Task: estimate the DFT-PBEsol result for neutral Va_{Rb} (12-fold site) in NiO2Rb3 [P4_12_12, No. 92] (24-atom cell).
Answer: density of states within about 0.4 eV of the Fermi level 0.484 states/eV per atom, spin polarisation near the Fermi level -99.56 %, net spin moment of the cell 5 μB and largest spin moment on one atom 0.931 μB